[RPBE//rev-vdW-DF2] CH2CCCCH2 adsorbed at the Ru/Si-terminated (110) face of CsCl-type RuSi (remark: the same calculation in rev-vdW-DF2 missed its lab check): chemisorption or physisorption energy (negative if bound) = -0.91 eV, E_f (vs. CH4(g), H2(g)) = 8.50 eV
[PBEsol on r2SCAN geometries] one extra Mo atom in amorphous SiC:H containing 42% H, charge q = 0, average of all cells (remark: not checked against measurements; the glass is a bond-switching model; a saddle is unconfirmed; a lower path may be missing): E_m (10 Å, from lowest-energy site) = 3.89 eV
[RPBE on r2SCAN+rVV10 geometries] a shorted capacitor of wurtzite AlN (0001) between Re(0001) electrodes, 8 cation planes thick, hcp Re strained to fit the film, abrupt single-domain model (remark: not checked against measurements): out-of-plane electric field in the film (negative when opposite to the polarization) = 1.6 MV/cm
[DD-PBE0 on HSE06 geometries] alpha-Al2O3, silicon dopant on an aluminum site complexed with an aluminum vacancy (SiAl–VAl), charge +1, spin 3/2, about C3 symmetry, nucleus: Al with 6 O at 1.80 to 2.07 Å, 1.94 Å from the atom with the most spin, mean of 3 alike (remark: the ground state is unsure): ²⁷Al nuclear quadrupole coupling constant (NQCC) = 2.69 MHz, site spin magnetisation (Voronoi-cell integration) = -0.006 electrons
[r2SCAN ΔSCF on r2SCAN+rVV10 geometries] SiO2(101) (α-cristobalite, single SiOH: 4.9 nm⁻²), N atom (in CH4Cl2HfN; bonded to H, C and Hf; accepting an H bond from O) of the adsorbed product of the step O-HfCl3* + MeNH2 → O-HfCl2(NHMe)* + HCl (earlier: HfCl4 binds at O-H and loses Cl as HCl), coverage = 0.61/nm2 (remark: not checked against measurements; the product may have lower forms): core-level N 1s binding-energy shift (relative to N bonded to 2 H and C in gaseous MeNH2) = -1.32 eV, initial-state part of the N 1s shift (relative to N bonded to 2 H and C in gaseous MeNH2) = 0.75 eV, final-state (screening) part of the N 1s shift (relative to N bonded to 2 H and C in gaseous MeNH2) = -2.07 eV
[r2SCAN meta-GGA] Si (Fd-3m), Cr interstitial at an extrinsic (111) SF, net charge +1 e: Bader charge of Cr at the lowest-energy site in or adjacent to the fault = 0.76 e, nearest-neighbor distance of Cr at the lowest-energy site in or adjacent to the fault = 2.469 Å, Bader charge of Cr far from the fault = 0.76 e, nearest-neighbor distance of Cr far from the fault = 2.471 Å
[ωB97M-V//r2SCAN+rVV10] β-Si3N4(0001) substrate with reactive-site densities of 6.0 NH2/nm² and 6.0 NH/nm², reaction Hf-N-H* + AlMe3 → Hf-N-AlMe2* + CH4 (next cycle's ligand exchange; following N-H* + HfCl4 → N-HfCl3* + HCl and then N-HfCl3* + NH3 → N-HfCl2(NH2)* + HCl and then N-HfCl2(NH2)* + NH3 → N-HfCl(NH2)2* + HCl and then N-HfCl(NH2)2* + NH3 → N-Hf(NH2)3* + HCl; the grafted Hf is bonded to one N and two NH2 of the surface), 1.50 nm² surface cell (remark: not checked against measurements): reactant adsorption energy (negative if bound) = -1.93 eV, E(separated products) − E(separated reactants) = -2.33 eV, E(separated products, best site found) − E(separated reactants) = -2.46 eV, E(adsorbed products) − E(separated reactants), before desorption = -2.49 eV, desorption energy of the gaseous product = 0.16 eV
[r2SCAN on r2SCAN+rVV10 geometries] adsorbate-free W(110), reacted AlMe2Cl (split into C2H6Al (on W) and Cl (on W)), coverage = 0.88/nm2 (remark: other products may be lower): adsorbate-modified work function = 4.49 eV
[rev-vdW-DF2] the reaction SiH2* → SiH* + H* on Si-terminated C54-TiSi2(111) (remark: the surface itself rearranges): Si-H separation at the saddle point for the dissociating bond = 1.94 Å, imaginary frequency of the transition state (magnitude, rigid slab) = 465 cm⁻¹, q_ads(TS), net Bader charge = -0.49 e, ZPE correction to the forward barrier = -0.06 eV
[r2SCAN+rVV10//rev-vdW-DF2] cleavage of hydrogen from surface-bound CH3CHCH, with CH3CCH and H both staying adsorbed, on NiSi2(111) terminated by silicon (remark: not checked against measurements): ΔE of reaction with adsorbates at infinite separation = 0.33 eV
[PBE0-D3(BJ)/SMD//B3LYP-D4] hydrolysis of the Si-Si bond in Si(OH)3-SiH3 (a cluster model of silicon) in aqueous solution, associative mechanism in pure water, 3 extra explicit H2O, alternative to the lowest-energy path found (remark: this method missed its lab check): effective activation Gibbs energy at 25 °C (maximum rise above the lowest preceding minimum, reactants included) = 99.2 kJ/mol
[ωB97M-V//ωB97X-D3(BJ)] gas-phase dissociative ionization e⁻ + InEt3 → InEt2⁺ + C2H5 + 2 e⁻ (remark: not checked against measurements): thermochemical reaction threshold ΔE(0 K) = 8.15 eV
[HSE06//r2SCAN+rVV10] reconstructed hydroxylated (0001) surface of hexagonal La2O3, carrying OH groups, following adsorption of 1.7 HCl per nm², removal of one surface atom as H2O(g), 1.20 nm² surface cell (remark: not checked against measurements; a rebuilt layer, which a real surface needn't reach; an upper bound): minimum removal energy over the sites sampled, any ligands coming from the surface = 1.34 eV
[r2SCAN meta-GGA] amorphous In-Ga-Zn-O (In:Ga:Zn = 4:2:3), In atom (with a share of the trapped electrons; neighbours O at 2.24, 2.24, 2.26 and 2.32 Å; nearest metal Zn at 2.72 Å; 2.08 Å from the defect) at an O vacancy (charge 0; the missing O was bonded to 3 In and 1 Zn; nearest metals Zn at 1.8 Å, In at 2.1 Å, In at 2.6 Å, In at 2.7 Å and Ga at 3.1 Å) (remark: not checked against measurements; a learned potential made the glass; with the core hole its sign may differ): initial-state indium 1s core-electron binding energy minus its mean value in the film without defects = 0.26 eV, change in the atom's initial-state In 1s binding energy on introducing the defect = 0.19 eV
[optB88-vdW//rev-vdW-DF2] cleavage of chlorine from surface-bound TiCl2, with TiCl and Cl both staying adsorbed, on Al3Ti(110) terminated by aluminum (remark: this method puts whole depositions too far uphill): ΔE of reaction with adsorbates at infinite separation = 0.64 eV
[PBEsol with a finer k-mesh on r2SCAN+rVV10 geometries] short-circuited Al(111)/wurtzite Al0.67Sc0.33N(0001)/Al(111) capacitor, 8 cation planes thick, ordered alloy with zigzag chains of the rarer cation, fcc Al strained to fit the film, abrupt single-domain model, with 2/3 N added for each outermost cation at its top interface, polarized away from the top interface (remark: the same calculation in HSE06 missed its lab check; an electrode reconstructed): Schottky barrier for electrons Φ_Bn (P away from the contact) = 0.73 eV, electron Schottky barrier height with polarization pointing toward the interface = 0.80 eV, φ_Bp at the interface where P points from the electrode into the film = 2.07 eV, p-type Schottky barrier with polarisation pointing towards the interface = 2.00 eV